PBEsol gives Hf2Sn2S7Se in Cm, #8 a formation energy from the elements of -0.93 eV per atom.